First-principles data

parallel bilayer of WSi2N4 in AbBcBbA AbBcBbA stacking, under +2% biaxial strain, stacking listed bottom to top, anions in uppercase by r2SCAN+rVV10 (remark: not checked against measurements) → energy relative to AbBcBbA BcCaCcB stacking 72.29 meV per unit cell, interlayer spacing between the facing atomic planes 3.531 Å